crystal  system  theory  remark  result
amorphous InGaZnO4 with a surface OH concentration of 6.9 per nm²  reaction O-H* + O-MoO2Cl* → (O)2MoO2* + HCl (later ligand exchange; following O-H* + MoO2Cl2 → O-MoO2Cl* + HCl; the grafted Mo is bonded to one O and one OH of the surface), 1.16 nm² cell  rev-vdW-DF2//r²SCAN+rVV10  r2SCAN+rVV10 missed its lab check on barriers; one patch of a glass that a learned potential made  reaction barrier 0.55 eV; ΔE‡_rev (adsorbed products) 0.14 eV; overall energy barrier including desorption (largest rise from any state to a later one) 0.82 eV
model SiOCH: methylated a-SiO2, 2.8 Si-CH3 nm⁻², 1.4 OH nm⁻²  reaction [C5H15N2Si]* + Ru(tmm)(CO)3 → [C5H15N2Si]Ru(tmm)(CO)2* + CO (Ru(tmm)(CO)3 = tricarbonyl(trimethylenemethane)ruthenium) at a full inhibitor layer of tris(dimethylamino)(methyl)silane (bound by SiMe(NMe2)3 + H* → SiC5H15N2* + C2H7N; 0.7 per nm²), 1.45 nm² cell, gas at 10 Pa  transition-state theory on optB88-vdW//r²SCAN+rVV10  not checked against measurements; an unconfirmed saddle; one patch of a glass that a learned potential made; the slab may have a lower form; with estimated vibrations  log10 of the site-normalized net reaction rate in s⁻¹ at 150 °C, with competing channels neglected -16.1; log10 of the site-normalized net reaction rate in s⁻¹ at 250 °C, with competing channels neglected -13.2; log10 of the site-normalized net reaction rate in s⁻¹ at 350 °C, with competing channels neglected -11.1